Computed values

HSE06 run on monoclinic Cd3O2S in Cc, No. 9 finished: calculated largest spacing between adjacent energy levels near the Fermi level = 1.149 eV, calculated energy separation between the highest filled and lowest empty states = 1.149 eV
HISS run on tetragonal TiRhPtZn(100) surface in I-4m2, No. 119, d_slab = 10.0 Å finished: DOS within ~0.2 eV of EF = 0.511 states/eV per atom
PBEsol run on GaGe2Sb in I-42d (remark: without LO-TO splitting) finished: ω_max(Γ) = 269 cm⁻¹
HLE16 run on monoclinic dialuminum trisulfide (Al2S3) in Cm, No. 8 finished: conduction-band effective mass = 0.52 m₀
r2SCAN run on rhombohedral TiCoPtAl in R3m, No. 160, nickel-on-platinum substitution, substituted fraction x = 1/8 finished: calculated energy separation between the highest filled and lowest empty states = 0.074 eV
LDA run on monoclinic RbSc5Te8 in C2/m, No. 12 (remark: doubtful: the gap is so narrow that the bands may be inverted) finished: conduction-band effective mass = 0.51 m₀
TM run on tetragonal Mg2ZrPt9 in P4/mmm, No. 123, zinc-on-platinum substitution (site 1 of 4), substituted fraction x = 1/18 finished: DOS within ~0.4 eV of EF = 0.598 states/eV per atom
LDA run on 211 MAX phase Ti2AlC, chlorine-on-carbon substitution, substituted fraction x = 1/8 (remark: doubtful: it includes the strain energy of another functional's geometry) finished: substitutional energy = 0.9 eV
r2SCAN run on tetragonal CsCuCoS2(100) surface in I-4m2, No. 119, d_slab = 7.7 Å (remark: doubtful) finished: spin polarisation of the electronic states near the Fermi level = -28.82 %
SCAN run on triclinic Ge15C in P1, No. 1, neutral germanium monovacancy (site 3 of 15), 32-atom supercell, Ge-rich conditions (remark: doubtful: it includes the strain energy of another functional's geometry) finished: defect formation enthalpy ΔHf = 2.2 eV
PBEsol run on monoclinic Y2CoSi2(010) surface in C2/m, No. 12, d_slab = 4.1 Å finished: calculated VBM–CBM gap = 0.0 eV
PBEsol run on tetragonal ZrNiSi(001) surface in I4/mmm, No. 139, d_slab = 6.5 Å finished: surface energy per unit area = 2.1 J/m^2
DD-RSH-CAM run on orthorhombic BaAg2GeSe4 in I222, No. 23, tin-on-germanium substitution, substituted fraction x = 1/4 finished: calculated largest spacing between adjacent energy levels near the Fermi level = 1.418 eV, calculated energy separation between the highest filled and lowest empty states = 1.418 eV; vs experimental value: undoped BaAg2GeSe4 (orthorhombic, I222): band gap 1.57 eV
r2SCAN run on tetragonal ScZr12Al3 in P4/mmm, No. 123, neutral aluminum-on-zirconium antisite (site 2 of 5), supercell of 32 atoms finished: mean outward displacement of first-shell atoms from the defect site = -0.071 angstrom, maximum host-atom displacement = 0.221 angstrom
HSE06 run on Sr2Sn, (001)-oriented slab, roughly 10 Å in thickness, outermost Sr sites occupied by Ba finished: ionisation energy = 2.3 eV
HSE06 run on tetragonal Ta7Mo(100) surface in I4/mmm, No. 139, d_slab = 9.2 Å finished: vacuum work function = 4.9 eV